{"formula": "amorphous WO3 with 4.1 OH per nm² (a model of tungsten's native oxide), carrying the product of O-H* + Ru(tmm)(CO)3 → O-Ru(CO)3(tmm·H)*", "case": "reaction Ru(CO)3(tmm·H)* + H2 → Ru(CO)2(tmm·H)(H2)* + CO, 1.46 nm² cell", "xc": "r²SCAN+rVV10", "remark": "one patch of a glass that a learned potential made", "r(Ru–H) for the bond formed, product structure [Å]": 2.01}
{"formula": "Cu2O(100) with 5.6 bridging OH per nm² (a model of copper's native oxide), carrying the product of O-H* + Ru(dmpd)2 → O-Ru(dmpd)* + Hdmpd", "case": "reaction Ru(dmpd)* + H2 → RuH* + Hdmpd, 1.43 nm² cell", "xc": "r²SCAN+rVV10", "remark": "the precursor's own reaction is doubtful; the reference surface relaxed to a lower form", "r(Ru–H) for the bond formed, product structure [Å]": 1.59}